Task: estimate the PBE0-D3(BJ)/SMD//B3LYP-D4 with no outer waters result for Ni(H<sub>3</sub>SiO<sub>4</sub>)(H<sub>2</sub>O)<sub>5</sub>+ + H<sub>3</sub>SiO<sub>4</sub>- = Ni(H<sub>3</sub>SiO<sub>4</sub>)<sub>2</sub>(H<sub>2</sub>O)<sub>4</sub> + H<sub>2</sub>O (aqueous) (ligand, in any protonation state: silicate) (remark: the same calculation in ωB97M-V/SMD missed its lab check; the method's mean absolute error on like measurements is 8.8 log units).
Answer: log10 of the complex formation constant at 25 °C 7.7

Task: estimate the DLPNO-CCSD(T)/CBS//B3LYP-D4 plus ωB97M-V/SMD solvation with no outer waters result for the aqueous equilibrium [Au(H2O)2]⁺ + I⁻ ⇌ [AuI(H2O)] + H2O (remark: the same calculation in ωB97M-V/SMD missed its lab check; the method's mean absolute error on like measurements is 9.5 log units).
Answer: log10 of the complex formation constant at 25 °C 21.5

Task: estimate the ωB97M-V/SMD//B3LYP-D4 with 12 explicit outer waters result for the aqueous equilibrium [Zn(H2O)6]²⁺ + C2H2N3⁻ ⇌ [Zn(C2H2N3)(H2O)5]⁺ + H2O (ligand, in any protonation state: 1,2,3-triazole) (remark: this method missed its lab check; the method's mean absolute error on like measurements is 1.8 log units).
Answer: log10 of the complex formation constant at 25 °C 5.1 and ΔG° of reaction at 25 °C -29.1 kJ mol⁻¹

Q: What does ωB97M-V/SMD//B3LYP-D4 with no outer waters give for the reaction of [Co(H<sub>2</sub>O)<sub>6</sub>]²⁺ with C<sub>2</sub>H<sub>3</sub>O<sub>3</sub>⁻ in water to give [Co(C<sub>2</sub>H<sub>3</sub>O<sub>3</sub>)(H<sub>2</sub>O)<sub>4</sub>]⁺ and 2 H<sub>2</sub>O (ligand, in any protonation state: glycolate) (remark: this method missed its lab check; the method's mean absolute error on like measurements is 8.1 log units)?
A: The log10 of the complex formation constant at 25 °C is 6.1 and the ΔG° of reaction at 25 °C is -34.9 kJ mol⁻¹.

Task: estimate the ωB97M-V/SMD//B3LYP-D4 with no outer waters result for the aqueous equilibrium [Au(H2O)2]⁺ + C3H3N2⁻ ⇌ [Au(C3H4N2)(OH)] + H2O (ligand, in any protonation state: pyrazole) (remark: this method missed its lab check; the method's mean absolute error on like measurements is 8.1 log units).
Answer: log10 of the complex formation constant at 25 °C 26.3 and ΔG° of reaction at 25 °C -150.2 kJ mol⁻¹

Task: estimate the PBE0-D3(BJ)/SMD//B3LYP-D4 with no outer waters result for the aqueous complexation reaction [Cr(H<sub>2</sub>O)<sub>6</sub>]³⁺ + H<sub>2</sub>PO<sub>4</sub>⁻ = [Cr(H<sub>2</sub>PO<sub>4</sub>)(H<sub>2</sub>O)<sub>5</sub>]²⁺ + H<sub>2</sub>O (ligand, in any protonation state: phosphate) (remark: the same calculation in ωB97M-V/SMD missed its lab check; the method's mean absolute error on like measurements is 8.8 log units).
Answer: log10 of the complex formation constant at 25 °C 12.0

Q: What does ωB97M-V/SMD//B3LYP-D4 with 12 explicit outer waters plus a DLPNO-CCSD(T) correction found without them give for the displacement of 3 H<sub>2</sub>O from [Sn(H<sub>2</sub>O)<sub>5</sub>]²⁺(aq) by C<sub>2</sub>H<sub>8</sub>N<sub>2</sub>(aq) to form [Sn(C<sub>2</sub>H<sub>8</sub>N<sub>2</sub>)(H<sub>2</sub>O)<sub>2</sub>]²⁺(aq) (ligand, in any protonation state: ethylenediamine) (remark: the same calculation in ωB97M-V/SMD missed its lab check; the method's mean absolute error on like measurements is 2.3 log units; a structure keeps a stray imaginary mode)?
A: The log10 of the complex formation constant at 25 °C is 8.9.

Q: What does r²SCAN-D4/SMD//B3LYP-D4 with 12 explicit outer waters give for the aqueous equilibrium [Co(H2O)6]²⁺ + C2H7NO ⇌ [Co(C2H7NO)(H2O)4]²⁺ + 2 H2O (ligand, in any protonation state: ethanolamine) (remark: the same calculation in ωB97M-V/SMD missed its lab check; the method's mean absolute error on like measurements is 1.9 log units)?
A: The log10 of the complex formation constant at 25 °C is 4.0.

Task: estimate the r²SCAN-D4/SMD//B3LYP-D4 with 12 explicit outer waters result for the aqueous complexation reaction [Ga(H<sub>2</sub>O)<sub>6</sub>]³⁺ + HO<sub>2</sub>⁻ = [Ga(HO<sub>2</sub>)(H<sub>2</sub>O)<sub>5</sub>]²⁺ + H<sub>2</sub>O (ligand, in any protonation state: peroxide) (remark: the same calculation in ωB97M-V/SMD missed its lab check; the method's mean absolute error on like measurements is 1.9 log units).
Answer: log10 of the complex formation constant at 25 °C 7.8

Q: What does PBE0-D3(BJ)/SMD//B3LYP-D4 with no outer waters give for the aqueous equilibrium [Fe(H2O)6]³⁺ + C5H8NO2⁻ ⇌ [Fe(C5H9NO2)(OH)(H2O)4]²⁺ + H2O (ligand, in any protonation state: L-prolinate) (remark: the same calculation in ωB97M-V/SMD missed its lab check; the method's mean absolute error on like measurements is 8.8 log units)?
A: The log10 of the complex formation constant at 25 °C is 26.9.

Q: What does r²SCAN-D4/SMD//B3LYP-D4 with 12 explicit outer waters give for the reaction of [Pb(H<sub>2</sub>O)<sub>6</sub>]²⁺ with C<sub>3</sub>H<sub>3</sub>N<sub>2</sub>⁻ in water to give [Pb(C<sub>3</sub>H<sub>4</sub>N<sub>2</sub>)(OH)(H<sub>2</sub>O)<sub>2</sub>]⁺ and 3 H<sub>2</sub>O (ligand, in any protonation state: imidazole) (remark: the same calculation in ωB97M-V/SMD missed its lab check; the method's mean absolute error on like measurements is 1.9 log units)?
A: The log10 of the complex formation constant at 25 °C is 11.0.

Q: What does DLPNO-CCSD(T)/CBS//B3LYP-D4 plus ωB97M-V/SMD solvation with no outer waters give for the aqueous equilibrium [In(H2O)6]³⁺ + SO4²⁻ ⇌ [In(SO4)(H2O)5]⁺ + H2O (ligand, in any protonation state: sulfate) (remark: the same calculation in ωB97M-V/SMD missed its lab check; the method's mean absolute error on like measurements is 9.5 log units)?
A: The log10 of the complex formation constant at 25 °C is 17.2.